First-principles data

- interstitial hydrogen in amorphous indium gallium oxide (In:Ga = 1:1): HSE06 + transition-state theory with r2SCAN prefactors (remark: a learned potential made the glass; the activation energy is too high, to judge by measurements) inter-sample standard deviation of the diffusivity activation energy, charge state +1, between 100 and 400 °C 0.12 eV
- an O vacancy in amorphous In-Ga oxide (In:Ga = 3:1): HISS + transition-state theory with r2SCAN prefactors (remark: a learned potential made the glass; not checked against measurements) inter-sample standard deviation of the diffusivity activation energy, charge state +2, between 100 and 400 °C 0.30 eV
- an O vacancy in amorphous In-Zn oxide (In:Zn = 5:1): DD-PBE0 + transition-state theory with r2SCAN prefactors (remark: a learned potential made the glass; not checked against measurements) inter-sample standard deviation of the diffusivity activation energy, charge state +2, between 100 and 400 °C 0.19 eV
- interstitial hydrogen in amorphous indium zinc oxide (In:Zn = 1:1): HISS + transition-state theory with r2SCAN prefactors (remark: a learned potential made the glass; the activation energy is too high, to judge by measurements) inter-sample standard deviation of the diffusivity activation energy, charge state +1, between 100 and 400 °C 0.08 eV